Computed values

Compound	System	Functional	Remark	Total energy with respect to the polar structure [meV per 8-atom cell]
NbOI2-type NbOCl2 monolayer	at +4% biaxial strain, in a form with the cell's two metals shifted opposite ways, on the polar form's lattice	r2SCAN	not checked against measurements	19.31